crystal & space group & system & functional & remark & result \\
\hline
DyPdCu$_3$Au & R3m & - & HSE06 hybrid DFT & - & spin polarisation near the Fermi level 11.68 %; largest spin moment on one atom 5.112 μB \\
EuNiGa$_6$ & P4/mmm & - & DFT (PBEsol) & doubtful & spin polarisation near the Fermi level 35.27 % \\
Ce$_2$Ir$_3$PdSi$_4$ & P$\bar{4}$m2 & at 5 gigapascals & r2SCAN meta-GGA & - & spin polarisation near the Fermi level 29.30 %; largest spin moment on one atom 0.635 μB \\
Gd$_2$Pd$_6$In & P$\bar{3}$m1 & - & EV93 & - & spin polarisation near the Fermi level -0.18 %; largest spin moment on one atom 6.791 μB \\
Sr$_3$RuO$_6$ & C2/m & - & DFT-LDA & doubtful: the smearing may have much effect on the result & spin polarisation near the Fermi level 67.46 %; largest spin moment on one atom 1.039 μB \\
BaRhTeO$_6$ & P312 & - & DFT (PBEsol) & - & spin polarisation near the Fermi level -85.02 %; largest spin moment on one atom 0.574 μB \\
Co$_6$Li$_2$CdSi$_3$ & Cmmm & cell parameters taken from Co$_6$Zn$_2$CdSi$_3$ & HSE06 hybrid DFT & - & spin polarisation near the Fermi level -15.22 %; largest spin moment on one atom 0.922 μB \\
Fe7Ru & Fm-3m & - & r2SCAN+rVV10 & - & spin polarisation near the Fermi level -53.14 %; largest spin moment on one atom 2.978 μB \\
UCo$_5$Si$_3$ & P4/mmm & ε$_{biax}$ = +2.25% in the (001) plane, all other strains zero & DFT (PBEsol) & - & spin polarisation near the Fermi level 34.00 %; energy relative to the unstrained cell 3.748 meV/atom; mean in-plane stress, positive in tension 7.759 GPa \\
MnCoB$_2$ & Pmc2$_1$ & - & DFT (PBEsol) & - & spin polarisation near the Fermi level -40.26 %; largest spin moment on one atom 1.558 μB \\
VPt3Se6Te2 & P3m1 & +2% uniaxial strain along [11-20], other dimensions held & SCAN+rVV10 & - & spin polarisation near the Fermi level 42.91 %; largest spin moment on one atom 1.867 μB \\
Rb$_2$AgRuF$_6$ & Fm$\bar{3}$m & cell parameters taken from Rb$_2$KRuF$_6$ & DFT (PBEsol) & - & spin polarisation near the Fermi level -99.98 %; largest spin moment on one atom 0.818 μB \\
Co$_2$Ga$_2$Se$_5$ & P$\bar{3}$m1 & at 4.5 gigapascals & rVV10 & - & spin polarisation near the Fermi level 86.68 %; largest spin moment on one atom 0.981 μB \\
CoAg2Cu3 & P3m1 & - & r2SCAN meta-GGA & doubtful & spin polarisation near the Fermi level -33.20 % \\
CrAsSiO & Pmmn & parallel (FM) spin order & r2SCAN meta-GGA & - & spin polarisation near the Fermi level 24.31 %; largest spin moment on one atom 3.366 μB \\
tetragonal Cl$_{5}$Cs$_{2}$Rh & P4/mmm & - & DFT (PBEsol) & doubtful & spin polarisation near the Fermi level -14.86 % \\
Cs$_2$KVBr$_6$ & Fm$\bar{3}$m & ferromagnetic configuration & DFT (PBEsol) & - & spin polarisation near the Fermi level 100 %; largest spin moment on one atom 1.865 μB \\
AgCeCu2 & P63/mmc & - & r2SCAN meta-GGA & doubtful & spin polarisation near the Fermi level 65.05 % \\
TiAg$_2$Al & P4/mmm & - & v2-sregTM & doubtful & spin polarisation near the Fermi level 12.34 % \\
BaMoSe$_3$ & P6$_3$/mmc & - & HSE06 hybrid DFT & - & spin polarisation near the Fermi level 70.42 %; largest spin moment on one atom 1.487 μB \\
CrPt$_6$Cu & Fm$\bar{3}$m & at 2 gigapascals & DFT (PBEsol) & - & spin polarisation near the Fermi level 20.59 %; largest spin moment on one atom 2.356 μB \\
CeAs5 & P21/m & at 4.5 GPa & DFT (PBEsol) & doubtful & spin polarisation near the Fermi level 13.71 % \\
VPt3 & P63/mmc & - & DFT (PBEsol) & - & spin polarisation near the Fermi level 0.79 % \\
Mg$_3$CoO$_6$ & R$\bar{3}$ & - & r2SCAN meta-GGA & - & spin polarisation near the Fermi level -94.80 %; largest spin moment on one atom 1.599 μB \\